Simulation summary

At the LDA level, polar o-ZrO2 with 3.12% of the cations replaced by Mg and 1.56% of the O sites left vacant as compensation (ε = 0% (biaxial), (001) film, Zr31MgO63 SQS supercell, uniform P reversal, oxygen moving across the cation planes via a Pbcm structure) (remark: not checked against measurements) shows a polarization switching barrier of 128.8 meV per formula unit, an end-point energy difference of the switching path (final minus initial) at fixed dopant arrangement of 0.0 meV per formula unit and a spontaneous polarization P_s (half the switched charge along c) of 65.5 μC/cm². At the r²SCAN+rVV10 level, wurtzite Al0.67Sc0.33N with Be on 2.08% of the cation sites and O on 2.08% of the anion sites (stress-free, single Al31Sc16BeN47O special quasirandom structure, lowest-barrier path found without constraints for polarization reversal in 48 formula units) (remark: not checked against measurements) shows a polarization switching barrier of 63.9 meV per formula unit. At the r2SCAN level, polar orthorhombic Hf0.5Zr0.5O2 (space group Pca2₁) ((111) thin film, in-plane biaxial strain +3%, one Hf16Zr16O64 quasirandom supercell, homogeneous ferroelectric switching with the path passing through the tetragonal polymorph) (remark: not checked against measurements; the tetragonal structure is no minimum here, so the path may pass by others) shows a polarization switching barrier of 30.9 meV per formula unit and a spontaneous polarization P_s (half the switched charge along c) of 40.2 μC/cm². According to r2SCAN, wz-GaN with a cation-site B concentration of 4.17% ((0001) layer, -2% biaxial strain, one quasi-random Ga46B2N48 structure, lowest polarization-inversion path found with no constraint on the path, 48 formula units) (remark: not checked against measurements) has a polarization switching barrier of 118.8 meV per formula unit.